AuNi$_2$Se$_4$ in P-1, triclinic; r²SCAN; elastic constant (C24) 12.5 GPa; elastic constant (C25) -3.7 GPa; elastic constant (C26) 12.8 GPa; elastic constant (C34) 18.0 GPa; elastic constant (C35) -12.0 GPa; elastic constant (C36) -2.1 GPa
MgMo$_2$O$_{10}$P$_2$ in P1, triclinic; r2SCAN+U; elastic constant (C44) 67.1 GPa; elastic constant (C55) 57.0 GPa; elastic constant (C66) 38.6 GPa; elastic constant (C14) 23.3 GPa; elastic constant (C15) -0.4 GPa; elastic constant (C16) -8.2 GPa
AlCa$_5$Mg$_4$ in P4/mmm, tetragonal; r²SCAN; elastic constant (C11) 39.0 GPa; elastic constant (C12) 22.5 GPa; elastic constant (C13) 24.8 GPa; elastic constant (C33) 36.0 GPa; elastic constant (C44) 33.0 GPa; elastic constant (C66) 29.6 GPa
C$_{15}$H$_{12}$ClN$_3$O in P-1, triclinic; r2SCAN+rVV10; elastic constant (C11) 17.1 GPa; elastic constant (C12) 5.7 GPa; elastic constant (C13) 7.7 GPa; elastic constant (C22) 47.0 GPa; elastic constant (C23) 7.3 GPa; elastic constant (C33) 28.7 GPa
AuCu$_3$Sr$_4$ in Pmm2, orthorhombic; r²SCAN; elastic constant (C11) 60.7 GPa; elastic constant (C12) 23.9 GPa; elastic constant (C13) 23.1 GPa; elastic constant (C22) 52.7 GPa; elastic constant (C23) 23.8 GPa; elastic constant (C33) 39.9 GPa
Au$_4$Si$_3$Sr$_2$Zn in P-4m2, tetragonal; r²SCAN; elastic constant (C11) 149 GPa; elastic constant (C12) 44.6 GPa; elastic constant (C13) 77.6 GPa; elastic constant (C33) 133 GPa; elastic constant (C44) 42.5 GPa; elastic constant (C66) 24.7 GPa
BaNbF7 in P21/m; r²SCAN; elastic constant (C44) 20.8 GPa; elastic constant (C55) 32.7 GPa; elastic constant (C66) 23.2 GPa; elastic constant (C15) -2.0 GPa; elastic constant (C25) -3.5 GPa; elastic constant (C35) 10.1 GPa
CsBiO2 in C2/c; r²SCAN; elastic constant (C46) -5.0 GPa
MnTi2S4 in C2/m; r²SCAN; elastic constant (C46) -10.3 GPa
PuNi4 in C2/m; r²SCAN; elastic constant (C44) 58.4 GPa; elastic constant (C55) 69.0 GPa; elastic constant (C66) 60.5 GPa; elastic constant (C15) -4.2 GPa; elastic constant (C25) 7.5 GPa; elastic constant (C35) -5.0 GPa
Ti8Al4CN3 in P-3m1; r²SCAN; elastic constant (C11) 332 GPa; elastic constant (C12) 68.0 GPa; elastic constant (C13) 88.8 GPa; elastic constant (C33) 305 GPa; elastic constant (C44) 134 GPa; elastic constant (C14) 0.4 GPa
BaCo$_2$GdO$_5$ in P4/mmm, tetragonal; r2SCAN+U; elastic constant (C11) 253 GPa; elastic constant (C12) 163 GPa; elastic constant (C13) 68.2 GPa; elastic constant (C33) 200 GPa; elastic constant (C44) 53.2 GPa; elastic constant (C66) 118 GPa
BiFeO$_6$Sb in P-3, trigonal; r2SCAN+U; elastic constant (C11) 279 GPa; elastic constant (C12) 125 GPa; elastic constant (C13) 112 GPa; elastic constant (C33) 188 GPa; elastic constant (C44) 89.0 GPa; elastic constant (C14) 1.1 GPa
La$_4$PdRh$_3$ in Pmm2, orthorhombic; r²SCAN; elastic constant (C44) 36.0 GPa; elastic constant (C55) 13.5 GPa; elastic constant (C66) 16.2 GPa
CuLaMg$_2$ in Cmcm, orthorhombic; r²SCAN; elastic constant (C11) 73.0 GPa; elastic constant (C12) 36.6 GPa; elastic constant (C13) 39.8 GPa; elastic constant (C22) 81.9 GPa; elastic constant (C23) 30.0 GPa; elastic constant (C33) 70.5 GPa
Sb$_2$V in I4/mcm, tetragonal; r²SCAN; elastic constant (C11) 168 GPa; elastic constant (C12) 22.7 GPa; elastic constant (C13) 48.3 GPa; elastic constant (C33) 88.4 GPa; elastic constant (C44) 20.0 GPa; elastic constant (C66) 62.4 GPa
C$_{12}$H$_{10}$Br$_2$CdN$_4$S$_2$ in C2/c, monoclinic; r2SCAN+rVV10; elastic constant (C44) 5.2 GPa; elastic constant (C55) 3.8 GPa; elastic constant (C66) 6.1 GPa; elastic constant (C15) -0.4 GPa; elastic constant (C25) -2.6 GPa; elastic constant (C35) 0.1 GPa
Ca2Pd2Zn in Immm; r²SCAN; elastic constant (C44) 20.2 GPa; elastic constant (C55) 23.8 GPa; elastic constant (C66) 39.3 GPa
F$_2$Ge$_2$Ho$_3$LiO$_8$ in C2/c, monoclinic; r²SCAN; elastic constant (C46) -6.5 GPa
YNiCu2 in Cmcm; r²SCAN; elastic constant (C44) 28.0 GPa; elastic constant (C55) 57.1 GPa; elastic constant (C66) 35.9 GPa
CoMoTi$_4$ in Cmmm, orthorhombic; r²SCAN; elastic constant (C44) 54.7 GPa; elastic constant (C55) 85.4 GPa; elastic constant (C66) 53.5 GPa
Hf$_3$Pt$_2$Zr$_2$ in C2/m, monoclinic; r²SCAN; elastic constant (C46) -0.4 GPa
CoSc$_6$Zn$_5$ in Cmmm, orthorhombic; r²SCAN; elastic constant (C11) 163 GPa; elastic constant (C12) 21.3 GPa; elastic constant (C13) 66.3 GPa; elastic constant (C22) 167 GPa; elastic constant (C23) 61.2 GPa; elastic constant (C33) 124 GPa
In$_2$Ir$_3$S$_2$ in R-3m, rhombohedral; r²SCAN; elastic constant (C11) 249 GPa; elastic constant (C12) 98.4 GPa; elastic constant (C13) 73.4 GPa; elastic constant (C33) 196 GPa; elastic constant (C44) 52.6 GPa; elastic constant (C14) -7.2 GPa